{"formula": "Cu₂MgTiSe₄", "sg": "I4̄2m, No. 121", "xc": "r2SCAN", "remark": "signs depend on the cell's orientation", "SHG coefficient d14 [pm/V]": -92.7}
{"formula": "Zn2SnGeN4", "sg": "I-4", "xc": "r2SCAN", "remark": "signs depend on the cell's orientation", "SHG coefficient d31 [pm/V]": -5.38, "SHG coefficient d14 [pm/V]": -1.62}
{"formula": "SrTiSi₃O₉", "sg": "P6̄c2, No. 188", "xc": "r2SCAN", "remark": "signs depend on the cell's orientation", "SHG coefficient d22 [pm/V]": 0.81}
{"formula": "Ga2Te3", "sg": "Imm2", "xc": "r2SCAN", "remark": "signs depend on the cell's orientation", "SHG coefficient d31 [pm/V]": -235, "SHG coefficient d33 [pm/V]": -97.0, "SHG coefficient d32 [pm/V]": 93.3}
{"formula": "La₃ZnAlS₇", "sg": "P6₃, No. 173", "xc": "r2SCAN", "remark": "signs depend on the cell's orientation", "SHG coefficient d31 [pm/V]": -2.78, "SHG coefficient d33 [pm/V]": 1.19}
{"formula": "Pb₃Zr₂TiO₉", "sg": "Cm, No. 8", "xc": "r2SCAN", "remark": "signs depend on the cell's orientation", "SHG coefficient d32 [pm/V]": -7.81, "SHG coefficient d31 [pm/V]": -6.33, "SHG coefficient d11 [pm/V]": 4.44, "SHG coefficient d12 [pm/V]": -0.95, "SHG coefficient d13 [pm/V]": 0.84, "SHG coefficient d33 [pm/V]": -0.16}
{"formula": "Li₂In₂SiS₆", "sg": "Cc, No. 9", "xc": "r2SCAN", "remark": "signs depend on the cell's orientation", "SHG coefficient d33 [pm/V]": -6.88, "SHG coefficient d11 [pm/V]": 6.08, "SHG coefficient d13 [pm/V]": -4.39, "SHG coefficient d31 [pm/V]": 2.37, "SHG coefficient d32 [pm/V]": 2.14, "SHG coefficient d12 [pm/V]": -1.29}
{"formula": "MgZrIrIn", "sg": "F4̄3m, No. 216", "xc": "r2SCAN", "remark": "signs depend on the cell's orientation", "SHG coefficient d14 [pm/V]": -29.7}
{"formula": "BaNbO₂N", "sg": "P4mm, No. 99", "xc": "r2SCAN", "remark": "signs depend on the cell's orientation", "SHG coefficient d31 [pm/V]": 15.2, "SHG coefficient d33 [pm/V]": 13.6}
{"formula": "PtS₂", "sg": "P6₃mc, No. 186", "xc": "r2SCAN", "remark": "signs depend on the cell's orientation", "SHG coefficient d33 [pm/V]": -68.9, "SHG coefficient d31 [pm/V]": -43.5}
{"formula": "LaTa₇O₁₉", "sg": "P6̄c2, No. 188", "xc": "r2SCAN", "remark": "signs depend on the cell's orientation", "SHG coefficient d22 [pm/V]": -0.44}
{"formula": "Bi₁₀Mo₃O₂₄", "sg": "C2, No. 5", "xc": "r2SCAN", "remark": "signs depend on the cell's orientation", "SHG coefficient d23 [pm/V]": 1.93, "SHG coefficient d14 [pm/V]": -0.47, "SHG coefficient d16 [pm/V]": -0.05, "SHG coefficient d22 [pm/V]": 0.01}